First-principles data

PBEsol on r2SCAN geometries run on Zr atom inserted into amorphous Mo2C, atom relaxed after insertion at the largest voids, unweighted mean over sites (remark: the same calculation in r2SCAN missed its lab check; a learned potential made the glass; other atoms move most in some hops; single hops understate the barrier to diffusion) finished: energy barrier of the most facile single hop = 3.53 eV, solution energy at the easiest hop's saddle against bulk Zr = 3.59 eV